Simulation summary

When the H-S pair (interstitial H and S on Mo's site) in Mo in Im-3m (108-site supercell) is calculated with PBEsol on rescaled r2SCAN geometries (remark: not checked against measurements; only an order of magnitude, with no vibrational entropy), the log₁₀ K<sub>pair</sub> at 100 °C (dilute-limit equilibrium ratio of pair concentration to the product of isolated-solute concentrations, all per host atom) is 5.1 and the log₁₀ K<sub>pair</sub> at 400 °C (dilute-limit equilibrium ratio of pair concentration to the product of isolated-solute concentrations, all per host atom) is 2.8.